Within rev-vdW-DF2, MoCl4 adsorbed on Si-terminated tetragonal MoSi2(112) precovered with 4.0 N(CH3)2 per nm² (supercell area of 1.24 nm²) (remark: the surface itself rearranges; a bond is so stretched that an adsorbate may be little more than its pieces; the layer rearranges into a higher form than its reference, and a lower one may exist; an adsorbed state may be short-lived) is found to have a minimum adsorbate–surface Mo–Si distance of 2.38 Å, a shortest bond from adsorbate Mo to surface Mo of 2.53 Å, a minimum adsorbate–surface Cl–Si distance of 2.17 Å and a largest Mo-Cl bond length inside the adsorbate of 2.62 Å.